Simulation summary

| Formula | Symmetry | Case | Method | Remark | Result |
|---|---|---|---|---|---|
| SnSiO4 | P63mc | - | DFT (PBEsol) | - | formation energy per atom -1.98 eV/atom |
| monoclinic Pd₃Ga₂Sb₂ | C2/m, No. 12 | - | PET-OMat-S (machine-learned potential) | - | B0 91 GPa |
| H4MgCdO4 | - | sheet, +2% biaxial strain in its plane | DFT (r2SCAN) | - | strain energy 3.318 meV/atom; mean normal membrane stress (tension positive) 1.578 N/m |
| WReS2Se2 | P-6m2 | - | DFT (PBE) | - | near-Fermi-level density of states (DOS, window half-width ≈ 0.2 eV) 0.483 states/eV per atom; spin polarization around the Fermi energy 2.56 %; largest on-site spin moment 0.204 μB |
| rhombohedral C₃Si₃N₈ | R3, No. 146 | - | DFT (PBEsol) | doubtful: it includes the strain energy of another functional's geometry | formation energy per atom -0.36 eV/atom |
| tetragonal HfZrN₂ | P4/mmm, No. 123 | - | BLYP | - | cell volume per atom 12.4 Å³ per atom |
| tetragonal Pb₂HfTiO₆ | P4/mmm, No. 123 | - | DFT (r2SCAN) | doubtful: it includes the strain energy of another functional's geometry | formation energy per atom -2.68 eV/atom |
| α-Ga₂O₃ | R-3c, No. 167 | - | MACE-MPA-0+D3(BJ) (machine-learned potential) | - | ΔE (vs. C2/m phase) 10.03 meV/atom |